With LAK ΔSCF on r2SCAN geometries, we obtain for an In atom (neighbours O at 2.01, 2.10, 2.11 and 2.13 Å; nearest metal In at 3.19 Å; 2.47 Å from the defect) at an O vacancy (charge +2; the missing O was bonded to 4 In; nearest metals In at 2.3 Å, In at 2.4 Å, In at 2.5 Å, In at 2.8 Å and Zn at 3.4 Å) in amorphous indium-zinc oxide (2:1 In:Zn) (remark: not checked against measurements; a learned potential made the glass; without the cell's charged background, about 0.2 eV higher per unit of positive charge) a core-electron binding energy shift ΔCEBE of In 3d from the In mean in the defect-free film of 0.67 eV.